Computed values

At the GGA-PBEsol level, randomly placed Cu atoms on Ir sites in Ir [Fm-3m, #225] (5.8 for every 100 atomic sites of the perfect crystal) shows a typical nearest-neighbor distance d(Cu–Cu) of 3.42 Å, a typical distance d(Cu–Ir) to the closest Ir atom of 2.69 Å and a typical nearest-neighbor distance d(Ir–Ir) of 2.69 Å.